DFT results

crystal	symmetry	system	theory	remark	result
cubic LaY₃O₆(111) slab	Ia-3, #206	outermost layer 3 O, subsurface 6 O	DFT (r2SCAN)	-	change in distance of the outermost O atoms from the slab midplane on relaxation -0.12 Å
rhombohedral Zn₂P₂Se₆(10-14) slab	R-3, #148	outermost layer Se (out of ZnSe₂), subsurface ZnSe (out of ZnSe₂) and P	r2SCAN+rVV10	-	specific surface energy 0.28 J/m^2
orthorhombic ordered Sr₀.₇₅Ca₀.₂₅CuO₂(010) slab	Pmmm, #47	outermost layer Cu₄O₄, subsurface Sr₃CaO₄, from the bulk band edges	DFT (r2SCAN)	-	conduction band minimum below the vacuum level 5.85 eV
cubic ordered ZnTe₀.₂₅Se₀.₇₅(100) slab	P-43m, #215	outermost layer half a layer of Zn, subsurface 2 Se, from the bulk band edges	hybrid DFT (HSE06)	-	VBM depth below vacuum 5.81 eV
tetragonal Ca₂FeCoB₂	P-4m2, #115	-	r2SCAN+rVV10	-	calculated energy band gap 0.00 eV
bulk 2H-WSe₂	P6₃/mmc, #194	argon interstitial migration, q=0	DFT (r2SCAN)	r2SCAN's barrier changed by -0.32 eV from the smaller supercell to the larger, so it may not be converged in the cell's size	migration energy barrier Em parallel to the (0 0 1) plane 1.60 eV
rhombohedral Li₅Tl₂	R-3m, #166	neutral missing lithium atom (V_Li), Wyckoff 3a, (x, y, z) = (0, 0, 0), Li-rich chemical potentials	DFT (r2SCAN)	-	E_f 0.77 eV
wurtzite GaN	P63mc	Bi on Ga's site	hybrid DFT (HSE06)	further charges may be stable	emission linewidth at 300 K for electron capture by the +2 charge state 0.56 eV
tetragonal CsAg₅Te₃	P4₂/mnm, #136	tellurium-site iodine (I_Te), Wyckoff position 4f (0.4, 0.4, 0), growth conditions most favorable for the defect	r2SCAN+rVV10 with HSE06 band edges	-	E_form (EF at midgap) 0.76 eV
orthorhombic YAgSe₂	P2₁2₁2₁, #19	missing yttrium atom (V_Y), in the growth limit that most favours this defect	r2SCAN with HSE06 band edges	-	formation energy in the +3 charge state with the Fermi level at the valence band maximum 2.47 eV; formation energy in the +2 charge state with the Fermi level at the valence band maximum 2.41 eV; formation energy in the +1 charge state with the Fermi level at the valence band maximum 2.37 eV; formation energy in the -1 charge state with the Fermi level at the valence band maximum 2.73 eV; formation energy in the -2 charge state with the Fermi level at the valence band maximum 2.79 eV
MgGeN2	Cm	Ce on Mg's site, site 2a at 0.25 0 0.75	hybrid DFT (HSE06)	further charges may be stable	charge-state transition level (1+/2+) referenced to the VBM 0.78 eV; charge-state transition level (1+/2+) under the CBM 1.98 eV
Sc₀.₈₇₅Lu₀.₁₂₅VO₄	I4₁/amd, #141	random alloy	DFT (r2SCAN)	-	volume per atom 11.8 Å³ per atom